Crystal	Symmetry	System	Theory	Remark	Result
Pd8Si2S	C2/m	(110) surface, 7.6 Å film	HSE	doubtful: the cells may differ in a second way, such as a distortion that only some of them made, so their differences needn't come from the stated change	density of states within about 0.2 eV of the Fermi level 0.311 states/eV per atom
RuIr2Co2	P-3m1	-	r²SCAN	-	density of states within about 0.2 eV of the Fermi level 0.808 states/eV per atom; spin polarisation near the Fermi level -8.15 %; largest spin moment on one atom 1.990 μB
BaMg₂AuSi	I4mm, No. 107	(100) face, 4.5 Å film	HSE	doubtful	density of states within about 0.2 eV of the Fermi level 0.490 states/eV per atom
Co₅GaAl₄	P4/mmm, No. 123	(110) face, 8.0 Å film	r²SCAN	-	density of states within about 0.2 eV of the Fermi level 0.605 states/eV per atom
ZrRhZnIn	F4̄3m, No. 216	(110) face, 4.6 Å film	r2SCAN+SOC	-	density of states within about 0.2 eV of the Fermi level 0.842 states/eV per atom
YbRu₂Ge₂	I4/mmm, No. 139	(100) face, 4.2 Å film	DFT-LDA	-	density of states within about 0.2 eV of the Fermi level 1.048 states/eV per atom
PtNi₃Al₄	I4/mmm, No. 139	(100) face, 4.1 Å film	BEEF-vdW	-	density of states within about 0.2 eV of the Fermi level 0.658 states/eV per atom
Mg4Pt2Ag	R-3m	-	DFT-LDA	-	density of states within about 0.2 eV of the Fermi level 0.350 states/eV per atom